{"formula": "amorphous SiO₂ surface with an OH density of 4.1 nm⁻²", "case": "reaction O-H* + HfCl4 → O-HfCl3* + HCl at a full inhibitor layer of dichlorodimethylsilane (bound by SiMe2Cl2 + H* → SiC2H6Cl* + HCl; 2.8 per nm²), cell footprint 1.45 nm², gas pressure set to 10 Pa", "xc": "transition-state theory on optB88-vdW//r2SCAN+rVV10", "remark": "not checked against measurements; one patch of a glass that a learned potential made; the slab has a lower form; with estimated vibrations", "log10 of the site-normalized net reaction rate in s⁻¹ at 150 °C, with competing channels neglected": -1.5, "log10 of the site-normalized net reaction rate in s⁻¹ at 250 °C, with competing channels neglected": -1.3, "log10 of the site-normalized net reaction rate in s⁻¹ at 350 °C, with competing channels neglected": -1.2}